{"formula": "FeIr₅", "sg": "Cmmm, No. 65", "xc": "r2SCAN", "longest Fe–X distance (X = first-shell neighbor) [Å]": 2.711}